Q: What does r²SCAN give for In2AlAsSb2 (P1) (remark: doubtful)?
A: The real part of the complex refractive index at 589 nm is 4.250.

Q: What does mTASK give for a (11-20)-oriented surface of NaRhS2 (No. 164) (9.0 Å thick film)?
A: The electron affinity (EA) is 3.62 eV.